DFT results

Mo(CO)6 adsorbed on bare Cu(111) (coverage 1.14 per nm², intact) was studied in r2SCAN+rVV10 (remark: at best metastable, as a reacted form is lower in r2SCAN+rVV10), where its shortest nonbonded distance from adsorbate O to surface Cu equals 2.99 Å.
Within r²SCAN, an O atom (bonded to 1 In, 1 Ga and 1 Zn; 3.99 Å from the defect) at an O vacancy holding two H (charge +2; as one H on metal and a hydroxyl; the missing O was bonded to 1 Ga and 3 Zn; nearest metals Zn at 1.8 Å, Zn at 1.9 Å, Zn at 2.1 Å, Ga at 2.4 Å and In at 3.4 Å) in amorphous oxide with a metal composition of In:Ga:Zn = 1:2:1 (remark: such values missed their lab check; a learned potential made the glass) is found to have a quadrupole coupling C_Q of ¹⁷O of 4.12 MHz and a field-gradient asymmetry η of 0.63.
Within harmonic transition-state theory on RPBE//rev-vdW-DF2, CH3C(C)OH* → CH3CC* + OH* on Ru(0001) is found to have a log10 of the forward rate constant in s⁻¹ (200 °C) of 4.8, a log10 of the forward rate constant in s⁻¹ (300 °C) of 6.2, a log10 of the forward rate constant in s⁻¹ (400 °C) of 7.2 and a log10 of the backward rate constant in s⁻¹ (300 °C, per site at unit coverages) of 4.2.
Within r2SCAN ΔSCF on r2SCAN+rVV10 geometries, a surface O atom (bonded to H and 2 Al, and to Al of the adsorbate; donating 2 H bonds to O; 0.2 Å above the adsorbate-free surface's top heavy atom) beside intact adsorbed AlEt3 on hydroxylated α-Al2O3(0001), with 15.3 bridging OH per nm² (coverage 0.73 per nm²) (remark: its lab check passed, but had no case like this) is found to have a core-level O 1s binding energy (from the vacuum level of the adsorbate-free surface, calibrated to one measured line) of 536.36 eV, a core-level O 1s binding-energy shift (relative to the substrate's own line) of 2.12 eV, an initial-state part of the O 1s shift (relative to the substrate's own line) of 1.72 eV and a final-state (screening) part of the O 1s shift (relative to the substrate's own line) of 0.40 eV.